| Formula | Theory | EA [eV] |
|---|---|---|
| silicon (111) surface strained by −2% with CH3 groups on two thirds of its sites and bromine on the rest | HSE06 hybrid DFT | 3.85 |